Ru2Al3 (I4/mmm), vacancy-assisted Si migration, substitutional on the Al site, paired with V_Al by PBEsol on r2SCAN geometries (remark: the same calculation in r2SCAN missed its lab check) -> diffusion activation energy at constant vacancy concentration 1.14 eV
zinc-blende InP (F-43m), Si on In's site next to a vacancy of In, charge -1, spin 1/2, about C1 symmetry, nucleus: In with 4 P at 2.54 to 2.61 Å, 2.55 Å from the atom with the most spin by r2SCAN on HSE06 geometries (remark: the isotropic part lacks core polarization; in a test radical the isotropic part was over 25% off the all-electron value) -> indium-115 isotropic HFC constant -93.6 MHz, ¹¹⁵In dipolar hyperfine coupling T (A∥ = A_iso + 2T) 2.19 MHz
β-Si3N4(0001) with NH2 and NH coverages of 6.0 and 6.0 nm⁻², band of the symmetric N-H stretch of NH2 bonded to Hf (2 modes per cell) at the reacting site after the step N-Hf(NH2)(NMe2)2* + NH3 → N-Hf(NH2)2(NMe2)* + HNMe2 (earlier: Hf(NMe2)4 binds at N-H and loses NMe2 as HNMe2, then NH3 replaces the grafted group's NMe2 with NH2, releasing HNMe2), 1.5 nm² per periodic cell by r2SCAN+rVV10 (remark: such values missed their lab check in r2SCAN+rVV10; the product may have lower forms) -> intensity-weighted ⟨ν̃_harm⟩ 3504 cm^-1, anharmonic wavenumber ν̃_anh (Morse approximation) 3346 cm^-1, harmonic frequency ω of the deuterated analog (D for H) 2534 cm^-1
hydrolysis TS of the Mo-O bond in the MoO3 cluster model MoO2(OH)-OMoO2OH, solvated in water, 6 further explicit waters, in pure water, hydrolysis; at this point: Mo-O breaks by ωB97M-V/SMD//B3LYP-D4 -> bond order (Wiberg) of the Mo–O linkage to the departing fragment 0.04, central Mo atomic charge (IAO) 1.92 e, IAO charge q(O) of the leaving atom -0.83 e
the 180° domain wall on (11-20) in wurtzite Al0.750Lu0.250N, the armchair inversion boundary, one random arrangement of 240 sites by r2SCAN+rVV10 -> avg. Al bond length, mid-domain 1.918 angstrom, avg. Lu bond length, mid-domain 2.151 angstrom, mean bond distance around Al atoms at the domain wall 1.913 angstrom, mean bond distance around Lu atoms at the domain wall 2.156 angstrom
TiCpCl3 adsorbed on Si-terminated C54-TiSi2(111) precovered with 8.8 Si per nm², slab cell with a surface area of 1.82 nm² by rev-vdW-DF2 (remark: this method missed its lab check on clean surfaces; the search may have missed a lower arrangement of the layer; the clean surface's cell may differ in width) -> ΔΔE_ads vs. clean surface (positive = weaker binding) -0.09 eV
reaction of RhF6 with CH3CH2OH to form Rh(CH3CH2O)F5 and HF in the gas phase by PW6B95-D3(BJ)//ωB97X-D3(BJ) (remark: the same calculation in ωB97M-V missed its lab check on activation energies; spin-contaminated) -> ΔH≠ at T = 298 K, doublet spin surface, step 2 of 2, relative to separated reactants 24.0 kJ mol⁻¹
freestanding (011)-oriented Hf0.5Zr0.5O2 thin film 8 cation layers thick, cut from the ferroelectric orthorhombic Pca2_1 phase, polar axis along c, alternating Hf/Zr layers, 3 OH⁻ added to the positive face and 3 H⁺ to the negative face per 1×2 cell (75 Å²) by r2SCAN+rVV10 (remark: not checked against measurements; it may have no barrier to the lower form; only metastable) -> average bond length d_avg of O coordinated to 2 metal atoms at the surface with negative polarization charge 2.03 angstrom, avg. O Bader charge (bound to 2 cations, negative polar face) -1.32 e, average bond length d_avg of O coordinated to 3 metal atoms at the surface with negative polarization charge 2.11 angstrom, average bond length of OH coordinated to 1 cation on the negatively polarized surface 2.04 angstrom, mean Bader charge of OH ligands bound to 1 cation on the face at the negative end of the polarization -0.66 e
hydroxyl-terminated monoclinic HfO2(-111) with 2.3 terminal and 2.3 bridged OH per nm², those unreacted O-H bonds that were held in place (2 per cell) around the step O-H* + TiCl4 → O-TiCl3* + HCl, 1.3 nm² per periodic cell by finite-field PBEsol (remark: not checked against measurements; the product may have lower forms; each bond is taken as a local mode) -> ΣI_IR of their stretches (after the step, E ∥ surface normal) 21 km/mol
3C-GaP, H_i center, total magnetic moment 0 μB for q = +1 and 1 μB for q = 0, metastable configuration at q = +1 by hybrid DFT (HSE06) (remark: one charge is never the lowest (negative U); such energies were too low in their lab check) -> vertical emission energy for radiative electron capture at charge state +1 0.67 eV, vertical photoionisation energy for electron release from charge state 0 1.46 eV, vertical luminescence energy for valence-band hole capture, initial defect charge 0 0.80 eV, E_abs for hole photoemission to the valence band from q = +1 (vertical) 1.59 eV
(111)-oriented polar orthorhombic Hf0.5Zr0.5O2 (space group Pca2_1) between short-circuited (0001)-oriented rhenium electrodes, d = 6 cation planes, ordered cation sublattice, hcp Re strained to be commensurate with the film, one domain, abrupt junctions, P referred to the cubic fluorite parent phase by PBEsol on r2SCAN+rVV10 geometries (remark: not checked against measurements) -> internal electric field along the film normal (positive along the polarization) 1.0 MV/cm
RuF5* → RuF4* + F* on Ru/Si-terminated RuSi(110) (CsCl-type) with 10.3 H per nm² already adsorbed, slab cell with a surface area of 0.97 nm² by optB88-vdW//rev-vdW-DF2 (remark: the same calculation in rev-vdW-DF2 missed its lab check on clean surfaces' barriers; the layer rearranges into a higher form than its reference, and a lower one may exist; it may split as it lands; the barrier may be far too high, as the path may not begin at the reactant's lowest pose; the barrier may be far too high, as the top wasn't joined to the reactant; no saddle, as the path falls straight to the products) -> activation energy along the proposed path, from the adsorbed reactant 0.67 eV
transition state of the gas-phase abstraction Sb(N(CH3)2)3 + CH3 → Sb(CH3NCH2)(N(CH3)2)2 + CH4, S = 1/2 pathway by ωB97X-D3(BJ) -> imaginary frequency magnitude 1434 cm^-1, sum of Hirshfeld atomic charges Σq over the fragment from reactant 1 0.06 e, summed atomic spin populations Σρ_spin of the reactant 1 fragment 0.45
zero-bias junction of FE Hf0.5Zr0.5O2(001) (Pca2_1) with Ti-terminated TiN(111) on both sides, 8 cation planes thick, ordered alloy, rock-salt TiN strained to fit the film, abrupt single-domain model, polarization counted from cubic fluorite, with La in place of all the outermost cations and 1/2 O removed for each outermost cation at its top interface, polarized toward the top interface by PBEsol on r2SCAN+rVV10 geometries (remark: the same calculation in HSE06 missed its lab check; sensitive to spin) -> Φn (P pointing away from the interface) 0.75 eV, EC − EF at the interface that the polarisation points towards 0.86 eV, hole Schottky barrier height with polarization pointing away from the interface 3.28 eV, p-type Schottky barrier with polarisation pointing towards the interface 3.18 eV
bare Ti(0001), Mo atom (in C4MoO4; bonded to 4 C, and to 2 Ti of the surface) of reacted Mo(CO)6 (split into C4MoO4 (on Ti), C (on Ti), O (on Ti) and CO (on Ti)), coverage 0.84 per nm² by r2SCAN+rVV10 (remark: other products may be lower) -> min. Mo-C bond distance 1.98 angstrom, longest Mo–C bond 2.31 angstrom, smallest r(Mo–Ti) to a substrate atom 2.58 angstrom, longest Mo–Ti bond length to the surface 2.62 angstrom, height relative to the topmost heavy atom of the surface before adsorption 2.1 angstrom
monoclinic ZrO2, (F_O + Ti_Zr) complex, charge 0, spin 1/2, on the O site with 3 Zr at a mean 2.09 Å, about C1 symmetry, nucleus: Zr with 7 O at 2.06 to 2.29 Å, 3.38 Å from the atom with the most spin by DD-PBE0 on HSE06 geometries (remark: not checked against measurements) -> ⁹¹Zr quadrupole coupling constant CQ -20.9 MHz
amorphous As2Se3, reaction As-Se + HCl → As-Cl + H-Se of one molecule with one As-Se bond, at one 2.4 Å bond picked as typical, with the attacked As bonded to 3 Se, and the leaving Se to 1 Se and 1 As at an angle of 97° to the bond by r2SCAN on r2SCAN+rVV10 geometries (remark: barely checked against measurements; a learned potential made the glass; other bonds change too; probably about 0.2 eV too low, to judge by coupled cluster on molecules; the highest of 2 saddles; includes a lasting rearrangement of the glass) -> ΔE‡ (relative to the separated gas molecule and glass) 1.16 eV
ZrC (Fm-3m), vacancy-assisted Sb migration, substitutional on the C site, paired with V_C by optB86b-vdW on r2SCAN geometries (remark: the same calculation in r2SCAN missed its lab check) -> diffusion activation energy at constant vacancy concentration 3.26 eV
cubic Sc2O3 (Ia-3), Mg on Sc's site, on the Sc site with 6 O neighbours at a mean 2.12 Å, net spin 2 μB at charge +1 and 1 μB at charge 0 by HISS (remark: the same atoms are lower as another defect; from an extrapolated curve; such barriers missed their lab check, and real ones can be far lower) -> classical barrier for hole capture at charge state 0 (configuration-coordinate diagram) 0.03 eV, Marcus barrier for valence-band hole capture by the 0 charge state 0.04 eV
amorphous In-Ga-Zn oxide (In:Ga:Zn = 1:4:1), Ga atom (bonded to 5 O; 3.63 Å from the defect) at an O vacancy holding one H (charge -1; as H on metal; the missing O was bonded to 1 In and 2 Ga; nearest metals In at 1.8 Å, Ga at 1.8 Å, Ga at 2.4 Å, Ga at 3.2 Å and Ga at 3.3 Å) by DFT (r2SCAN) (remark: such values missed their lab check; a learned potential made the glass; metals trap two of the electrons, and in HSE06 such forms are almost never as stable as charge +1) -> ⁷¹Ga quadrupolar coupling constant C_Q -16.1 MHz, η (EFG) 0.25
Cu (Fm-3m), decohesion at a (111) layer of tin atoms substituting for copper, Sn coverage of the plane 18.09 atoms nm⁻² or 1 per primitive 1×1 cell, no net cell charge, cleavage through a 2.06 Å interlayer gap by DFT (r2SCAN) -> decohesion stress at 2.2 Å opening without atomic relaxation 2.25 GPa
zinc blende Al0.75Sc0.25N with C on 2.08% of the anion sites and O on 2.08% of the anion sites, stress-free, one quasi-random Al36Sc12CN46O cell by DFT-PBEsol (remark: the same calculation in HSE06 missed its lab check) -> calculated electronic band gap (counting any defect levels) 2.18 eV
α-quartz SiO2 (P3221), F on O's site next to Mg on Si's site, in its lowest form at each charge by DD-r2SCAN (remark: not checked against measurements) -> defect relaxation volume for q = 0 15.1 Å³
hydroxylated hexagonal La2O3(0001), with 10.0 OH per nm², O atom (in HO2; bonded to O, and to 3 La of the surface) of the adsorbed product of the step OH* + H2O2 → OOH* + H2O, coverage 0.83 per nm² by r2SCAN on r2SCAN+rVV10 geometries (remark: one of several forms of this termination; the surface is metastable, as it has a lower form; the product may have lower forms) -> Bader effective charge of oxygen in the ground state -0.72 e